Computed values

## the fourth transition state in the aqueous cleavage of the Ge-O bond of Ge(OH)F2-OSiH3 (a cluster model of SiGe's oxide) by HF, 3 further explicit waters, etchant at 1 mol/L, associative path; at this point: Ge-O breaks
ωB97M-V/SMD//B3LYP-D4 results
Wiberg bond index of the Ge–O bond to the leaving group: 0.05
IAO atomic charge at the Ge centre: 1.87 e
IAO charge on the leaving O: -0.91 e

## the first intermediate in the aqueous cleavage of the Ge-O bond of Ge(GeH3)3-OH (a cluster model of germanium) by HF2⁻, 3 further explicit waters, etchant at 1 mol/L, associative path; at this point: adduct
ωB97M-V/SMD//B3LYP-D4 results
Wiberg bond index of the Ge–O bond to the leaving group: 0.53
WBI(Ge–F, new bond): 0.16